Task: estimate the vdW-DF-cx result for monoclinic boron monoselenide (BSe) (C2/m).
Answer: net moment 0.00 μB/atom

Q: What does r2SCAN+rVV10 give for trigonal lithium hexafluorostannate (Li$_2$SnF$_6$) (P$\bar{3}$1m)?
A: The electrons' distance to the next band at their edge is 4.98 eV, the holes' least distance to the next band, among the states near their edge is 0.03 eV, the hole mass in the lightest direction is 4.03 mₑ, the hole mass in the heaviest direction is 18.36 mₑ, the distance from the holes' edge to the other spin's is 0.00 eV and the holes' distance to the next band at their edge is 0.39 eV.

Q: What does DFT (r2SCAN) give for the (301) surface of TiFeCo (Imma)?
A: The surface energy is 2.65 J/m2.

Task: estimate the hybrid DFT (HSE06) result for hexagonal ordered W$_{0.5}$Mo$_{0.5}$Te$_2$ (P$\bar{6}$m2).
Answer: computed band gap 1.20 eV

Task: estimate the r2SCAN+rVV10 result for tetragonal ordered Mg$_{0.75}$Zn$_{0.25}$Te (I$\bar{4}$2m).
Answer: volume 32.0 Å³/atom

Q: What does hybrid DFT (HSE06) give for monoclinic K7 Sb1 Sc8 Se18 (C2/m)?
A: The computed band gap is 0.49 eV.

Task: estimate the DFT (LDA) result for orthorhombic Au1 In3 Na1 Pb1 (Cmcm) (compare: mixture).
Answer: volume in LDA 24.18 Å³ per atom and formation energy in LDA -0.203 eV per atom

Q: What does DFT (r2SCAN) give for an orthorhombic Bi2 O8 Sb2 Si1(100) slab (Pcca)?
A: The surface energy is 0.46 J/m2.